The reaction (O)2GaMe* + H2O → (O)2Ga(OH)* + CH4 (co-reactant's ligand exchange; following O-H* + GaMe3 → O-GaMe2* + CH4 and then O-H* + O-GaMe2* → (O)2GaMe* + CH4; the grafted Ga is bonded to two O of the surface) on a-SiO2 surface with an areal OH density of 4.1 × 10¹⁴ cm⁻² (1.45 nm² cell) was studied in r²SCAN+rVV10 (remark: not checked against measurements; one patch of a glass that a learned potential made), where its adsorption energy before reaction (negative if bound) equals -1.09 eV, its reaction energy (from the separated reactants to the separated products) equals -0.65 eV, its reaction energy (from the separated reactants to the adsorbed products, before desorption) equals -0.80 eV and its desorption energy of the gaseous product equals 0.14 eV.
The reaction Ge-H* + Ti(OiPr)4 → Ge-Ti(OiPr)3* + iPrOH (ligand exchange on a hydrogen-ended surface) on Ge(100)-(2×1)-H with singly H-terminated dimer atoms (1.28 nm² cell) was studied in HSE06-D3(BJ)//r²SCAN+rVV10 with a ωB97M-V cluster correction (remark: not checked against measurements), where its adsorption energy before reaction (negative if bound) equals -0.96 eV, its reaction energy (from the separated reactants to the separated products) equals -0.03 eV, its reaction energy (from the separated reactants to the adsorbed products, before desorption) equals -0.53 eV and its desorption energy of the gaseous product equals 0.51 eV.
Within HSE06-D3(BJ)//r²SCAN+rVV10 with a CCSD(T) cluster correction, the etch step (*Ge)(*Si)SiCl2 + Cl(g) → (*Ge)SiCl3 + *Si• (Cl• breaking the Si-Si back bond; once the site has reacted with 1 Cl2) on Cl-terminated Si0.5Ge0.5(100)-(2×1) surface with one Cl per dimer atom (1.22 nm² cell) (remark: not checked against measurements; includes the strain of a crowded layer; one random arrangement of the alloy; without the halogen atom's spin-orbit coupling) is found to have an adsorption energy before reaction (negative if bound) of -0.22 eV.
Within rev-vdW-DF2//r²SCAN+rVV10, the reaction N-Al(NH2)(OiPr)* + NH3 → N-Al(NH2)2* + iPrOH (co-reactant's ligand exchange; following N-H* + AlMe2(OiPr) → N-AlMe(OiPr)* + CH4 and then N-AlMe(OiPr)* + NH3 → N-Al(NH2)(OiPr)* + CH4; the grafted Al is bonded to one N and two NH2 of the surface) on (0001)-oriented beta-Si3N4 with surface concentrations of 6.0 NH2/nm2 and 6.0 NH/nm2 (1.50 nm² cell) (remark: not checked against measurements; includes a rearrangement of the surface; other bonds change too) is found to have an adsorption energy before reaction (negative if bound) of -0.54 eV.
Within HSE06-D3(BJ)//r²SCAN+rVV10 with a CCSD(T) cluster correction, the etch step (*Si)(*SiH)2Si• + NF3(g) → (*Si)(*SiH)2SiF + NF2(g) (the dangling bond taking F from NF3) on Si(110) surface with each topmost Si atom bonded to one H atom (1.25 nm² cell) (remark: not checked against measurements) is found to have an adsorption energy before reaction (negative if bound) of -0.10 eV, a reaction energy (from the separated reactants to the separated products) of -3.33 eV, a reaction energy (from the separated reactants to the adsorbed products, before desorption) of -3.43 eV and a desorption energy of the gaseous product of 0.10 eV.
Within rev-vdW-DF2//r²SCAN+rVV10, the reaction O-H* + AlMe2(OiPr) → O-AlMe(OiPr)* + CH4 (first ligand exchange) on hydroxylated anatase TiO2(001) with 4.7 terminal OH/nm² (1.28 nm² cell) (remark: not checked against measurements) is found to have an adsorption energy before reaction (negative if bound) of -1.86 eV, a reaction energy (from the separated reactants to the separated products) of -2.64 eV, a reaction energy (from the separated reactants to the separated products, at the best site found) of -3.30 eV, a reaction energy (from the separated reactants to the adsorbed products, before desorption) of -2.79 eV and a desorption energy of the gaseous product of 0.15 eV.
The reaction Si2H6(g) → SiH3* + SiH3* (dissociative adsorption) at the two atoms of one dimer (bare Si and bare Si) on otherwise H-covered 3C-SiC(001)-2×1 (1.52 nm² cell) was studied in r²SCAN+rVV10 (remark: not checked against measurements), where its adsorption energy before reaction (negative if bound) equals -0.65 eV and its reaction energy (from the separated reactants to the product) equals -3.04 eV.
Within HSE06-D3(BJ)//r²SCAN+rVV10, the reaction O-H* + ZnEt2 → O-ZnEt* + C2H6 (first ligand exchange) on hydroxylated ZrO2(001) of the monoclinic phase, with 7.5 bridging OH groups per nm² (1.07 nm² cell) (remark: not checked against measurements) is found to have an adsorption energy before reaction (negative if bound) of -1.21 eV, a reaction energy (from the separated reactants to the separated products) of -2.09 eV, a reaction energy (from the separated reactants to the separated products, at the best site found) of -2.14 eV, a reaction energy (from the separated reactants to the adsorbed products, before desorption) of -2.30 eV and a desorption energy of the gaseous product of 0.21 eV.
The etch step *YF2 + HCl(g) → *YF2-Cl + H (on 1 O) (HCl splitting its H-Cl bond) on fluorinated Ia-3 Y2O3(111) carrying 9.3 F per square nanometre (at a site with one Y that starts bonded to O at 2.20, O at 2.22, O at 2.28, O at 2.33, F at 2.29 and F at 2.38 Å, 1.94 nm² cell) was studied in HSE06-D3(BJ)//r²SCAN+rVV10 (remark: not checked against measurements; the surface has many forms, and lower ones may exist), where its adsorption energy before reaction (negative if bound) equals -0.37 eV and its reaction energy (from the separated reactants to the product) equals -1.71 eV.
The reaction H2 → H* + H* (dissociative adsorption) on bare GaAs film surface, (110) orientation (1.35 nm² cell) was studied in RPBE//r²SCAN+rVV10 (remark: not checked against measurements), where its adsorption energy before reaction (negative if bound) equals 0.07 eV, its reaction energy (from the separated reactants to the product) equals 0.70 eV and its reaction energy (from the separated reactants to the product, at the best site found) equals 0.18 eV.